At the DFT (LDA) level, SnHfO3 (R-3) (-3% biaxial strain in the (0001) plane) shows a computed smallest direct gap of 2.736 eV.
According to SCAN, ordered Zr<sub>0.8</sub>Ti<sub>0.2</sub>N (R-3m, no. 166) (biaxially strained by +1% in the (0001) plane) has a density of states within about 0.2 eV of the Fermi level of 0.339 states/eV per atom.
According to DFT-PBE, Rb<sub>2</sub>Mg<sub>2</sub>SbBi (P4mm, no. 99) (-1% [001] uniaxial strain) has a lowest optical phonon at the zone centre (negative if imaginary) of 55.55 cm⁻¹.
At the RPBE level, LiAsO3 (R-3c) (+1.5% biaxial strain in the (0001) plane) shows an electron effective mass of 0.45 electron masses.